Calculated properties

Compound, Symmetry, Case, Functional, Remark, Cell volume per atom [Å³/atom]
Mo5RuGe2, P-4m2, -, MACE-MPA-0 (machine-learned potential), -, 15
CaGa2Sb, P4/mmm, -, DFT-r2SCAN, -, 23
Zr2PdSi2, Immm, uniaxial strain ∥ [010]: +3%, MS1, -, 17
Mg7NiO8, P4/mmm, -, DFT-r2SCAN, -, 9
CaMnPH, P6_3mc, -, DFT-r2SCAN, not the ground state; doubtful: it relaxed to a cell whose proportions differ from the given one's by over 8%, 18
Ti2Fe2Ir2SnAl, P-4m2, -1% uniaxial strain along [110], HISS, "doubtful: the cells may be in different spin or electronic states, so their differences needn't come from the stated change", 14
SnBi4S7, Cm, -, rev-vdW-DF2, -, 26
Hf3InP, Cmcm, -, DFT-PBEsol, -, 20
MnGe2, P4/mmm, spin-unpolarized, DFT-PBEsol, -, 14
Zn8SeTe7, Fmm2, -, MACE-MPA-0 (machine-learned potential), -, 29
CsKInBi, R3m, at 1 GPa, LAK, -, 43
MnCu2TeO6, R3, -, CHGNet 0.3.0 (machine-learned potential), -, 11
Ru4CuNi, P3m1, -, DFT-HSE06, -, 13
Ni3ZnAl2, P4/mmm, -, DFT-r2SCAN, -, 12
CTe2, P4_2/mnm, at p = 2 GPa, rVV10, doubtful: it relaxed to a cell whose proportions differ from the given one's by over 8%, 30
SrAuAl2Ge, I4mm, -, BEEF-vdW, -, 22